r²SCAN+rVV10 predicts that Pb4SnS3Te2 (I4mm, no. 107) (remark: doubtful: it includes the strain energy of another functional's geometry) has an E_form of -0.55 eV per atom.

PET-OMAD-S (machine-learned potential) predicts that the Sb_Si defect in HfSiC2 (P63mc, no. 186) ((0001) biaxial strain ε∥ = +0.8% (ordered-cell indexing), 1 of 8 sublattice sites) has a substitution energy of 1.50 eV.

GGA-PBE predicts that the neutral H_i defect in SnSi2Ge3 (I-4m2, no. 119) (30-site supercell) has a calculated largest gap near EF of 0.272 eV and a calculated E_gap (HOMO-LUMO) of 0.000 eV.

GGA-PBEsol gives the (001) surface of Pd2Ni3 (Immm) (6.8 Å film) a density of states within about 0.2 eV of the Fermi energy of 1.821 states/eV per atom, a spin polarization near the Fermi level of -78.86 % and a largest atomic spin magnetic moment of 0.800 μ_B.